{"formula": "heterostructure of monolayer HfSe2 on polar monolayer CuBiP2Se6", "case": "√3×√3 on 1×1 cells, rotated by 30°, the polar layer strained to fit, the polar layer's dipole away from HfSe2, which lies on its side without the Cu", "xc": "r2SCAN+rVV10", "remark": "not checked against measurements", "valence band offset (HfSe2's edge minus the polar layer's) [eV]": 0.084, "valence band edge of HfSe2 relative to the vacuum below the polar layer [eV]": -5.550, "conduction band offset (HfSe2's edge minus the polar layer's) [eV]": -0.711, "conduction band edge of HfSe2 relative to the vacuum below the polar layer [eV]": -4.601}